DFT results

Compound  Space group  Functional  Remark  Enthalpy of formation [eV atom⁻¹]
barium strontium ruthenium sulfide Ba2SrRuS6  R-3  r2SCAN meta-GGA  not the ground state; doubtful  -1.37
intermetallic TiZn3  P4/mmm  SevenNet-0 (machine-learned potential)  -  -0.17
lanthanum tin selenide La2SnSe4  C2/m  r2SCAN+D3(BJ)-ATM  doubtful: it includes the strain energy of another functional's geometry  -1.69
Cd3 Hg2 Se1 Te4  R3m  HSE06 hybrid DFT  -  -0.49